DFT results

formula  symmetry  method  result
intermetallic LaPt  Cmcm, #63  r2SCAN  lowest principal value of ρe-ph at 300 K from the r2SCAN functional 13.74 micro-ohm cm; ratio of the largest to the smallest principal resistivity calculated with r2SCAN 1.83; electron-phonon resistivity at 77 K in the Ziman approximation 3.98 micro-ohm cm; temperature coefficient of the phonon-limited resistivity at 300 K in r2SCAN 0.34 % per K; Drude momentum relaxation time at T = 300 K calculated with r²SCAN 9.5 fs; plasma energy ħω_p (r2SCAN) 5.33 eV
Pd3Ga5Si  Imm2  r2SCAN  ΔHf -0.40 eV/atom
cotunnite-type SnCl2  Pnma  r²SCAN+rVV10  maximum phonon frequency ω_max at the Gamma point (no NAC) 254 cm^-1; position of the strongest Raman peak between 120 and 400 cm⁻¹ 202 cm^-1; Raman efficiency of the most intense line between 120 and 400 cm⁻¹ 634.5 10⁻⁹ per cm and steradian; total Raman scattering efficiency in the 120–400 cm⁻¹ range (excluding LO modes) 1590.2 10⁻⁹ per cm and steradian; area of the dominant Raman band in the 120–400 cm⁻¹ window normalised to the whole-spectrum area 27 %
Sc3Zr2S4  P-3m1  linear response in PBEsol  total EPC strength 0.59